First-principles data

With DFT-HSE06, we obtain for the Ge–C complex (Ge_Al–C_Al) in α-Al2O3 in #167 (q = -1, S = 1/2, approximately C3 symmetry) (remark: this charge is never the stable one) a sum of Al atomic spin populations of 0.02 electrons, a sum of C atomic spin populations of 0.03 electrons, a sum of Ge atomic spin populations of 0.46 electrons and a sum of O atomic spin populations of 0.49 electrons.
With DFT-HSE06, we obtain for Zr on Al's site next to interstitial H in wurtzite AlN in P63mc (charge +1, spin 1/2, about Cs symmetry) (remark: this charge is never the stable one) a sum of Al atomic spin populations of 0.06 electrons, a sum of H atomic spin populations of 0.50 electrons, a sum of N atomic spin populations of 0.42 electrons and a sum of Zr atomic spin populations of 0.02 electrons.